Calculated properties

At the HISS + transition-state theory with a kT/h prefactor level, a near-interface Si dangling bond with two C and one N back-bonds at nitrided SiO2 on 4H-SiC(11-20) (0.6 Å into the 4H-SiC from interface 1, total charge 0, reaction: Si• + H2 → Si-H + H) (remark: one path at one site in one model; the same calculation in HSE06 missed its lab check) shows a log10 of the zero-point-corrected forward rate per second (at 125 °C) of 7.3 and a log10 of the zero-point-corrected forward rate per second (at 400 °C) of 9.9.

According to optB88-vdW//rev-vdW-DF2, C2H2 adsorbed on Rh(111) precovered with 11.9 O per nm² (1.01 nm² cell) (remark: the same calculation in rev-vdW-DF2 missed its lab check on clean surfaces; the layer rearranges into a higher form than its reference, and a lower one may exist) has an adsorption energy (negative if bound) of -1.47 eV and a change in adsorption energy from the clean surface (positive if weaker) of 1.25 eV.

At the LAK on r2SCAN geometries level, a Zn atom (neighbours O at 1.93, 1.95 and 2.09 Å; nearest metal Ga at 2.68 Å; 4.52 Å from the defect) at an O vacancy holding one H (charge 0; as H on metal; the missing O was bonded to 1 Ga and 3 Zn; nearest metals Ga at 1.8 Å, Zn at 2.0 Å, Zn at 2.0 Å, Zn at 2.6 Å and In at 3.3 Å) in a-In–Ga–Zn–O with cation ratio In:Ga:Zn = 1:3:6 (remark: not checked against measurements; a learned potential made the glass; the isotropic part lacks core polarization; this form is never the stable one in HSE06) shows an isotropic ⁶⁷Zn hyperfine coupling of 35.8 MHz, a principal ⁶⁷Zn hyperfine value (smallest in size) of 22.7 MHz, a principal ⁶⁷Zn hyperfine value (middle in size) of 33.1 MHz and a principal ⁶⁷Zn hyperfine value (largest in size) of 51.4 MHz.

According to r2SCAN meta-GGA, a Ni interstitial defect (Niᵢ) in cuprite Cu₂O has a Bader charge of the Ni atom (defect charge +1) of 0.34 e and a Bader charge of the Ni atom (defect charge 0) of 0.40 e.